Calculated properties

crystal	space group	theory	density [g/cm³]	energy above competing phases [meV/atom]	cohesive energy [eV/atom]
ClF₆LaTi	P2₁/m, no. 11	r2SCAN	3.83	-20	5.50
LiNaO	Pnma, no. 62	r2SCAN	2.61	39	3.46